Calculated properties

Q: What does OFR2 give for Sn2AsTe (space group R-3m, no. 166)?
A: The electronic density of states near the Fermi level (within about 0.2 eV) is 0.579 states/eV per atom and the average Fermi velocity is 6.817 10⁵ m/s.

Task: estimate the HSE06 hybrid DFT result for the (110) surface of Mg3ZrAu2 (space group Pmc21) (8.1 Å film).
Answer: electronic density of states near the Fermi level (within about 0.2 eV) 0.450 states/eV per atom

Task: estimate the r2SCAN meta-GGA result for NbRu3Ni2Al4(010) (space group Amm2, no. 38) (4.2 Å thick) (remark: doubtful).
Answer: electronic density of states near the Fermi level (within about 0.2 eV) 0.659 states/eV per atom

Task: estimate the HSE06+D3(BJ) result for a freestanding sheet of Hf2TiTe6 (space group R-3, no. 148) (2-layer slab) (remark: doubtful: the k-mesh, or the interpolation on it, may be too coarse).
Answer: electronic density of states near the Fermi level (within about 0.2 eV) 0.203 states/eV per atom

Q: What does DFT-LDA give for Pt7AlGe2(100) (space group I4/mmm, no. 139) (6.0 Å thick)?
A: The electronic density of states near the Fermi level (within about 0.2 eV) is 0.439 states/eV per atom.

Q: What does DFT-LDA give for Ir2RhAl8(001) (space group Immm, no. 71) (11.4 Å thick)?
A: The electronic density of states near the Fermi level (within about 0.2 eV) is 0.323 states/eV per atom.

Q: What does DFT (PBEsol) give for AuAg2S2(101) (space group I4/mmm, no. 139) (3.6 Å thick)?
A: The electronic density of states near the Fermi level (within about 0.2 eV) is 0.290 states/eV per atom.

Task: estimate the rev-vdW-DF2 result for a (110) film of Zr2AsN (about 8 Å thick ({100} on the underlying cubic axes)).
Answer: electronic density of states near the Fermi level (within about 0.2 eV) 0.515 states/eV per atom

Q: What does DFT (PBEsol) give for the (001) surface of BaPdZn2 (space group Cmcm) (15.1 Å film)?
A: The electronic density of states near the Fermi level (within about 0.2 eV) is 0.493 states/eV per atom.

Task: estimate the HSE06 hybrid DFT result for Hf2Fe3Sn(10-10) (space group P63/mmc, no. 194) (8.8 Å thick).
Answer: electronic density of states near the Fermi level (within about 0.2 eV) 0.440 states/eV per atom, spin polarization around the Fermi energy -4.66 % and largest local spin magnetic moment μ_spin 3.195 μ_B

Q: What does HSE06 hybrid DFT give for Sc2HfNiCu2Al3(010) (space group Amm2, no. 38) (17.9 Å thick)?
A: The electronic density of states near the Fermi level (within about 0.2 eV) is 0.420 states/eV per atom.

Task: estimate the r2SCAN meta-GGA result for Sc6Sb5Se(010) (space group C2/m, no. 12) (12.2 Å thick).
Answer: electronic density of states near the Fermi level (within about 0.2 eV) 0.392 states/eV per atom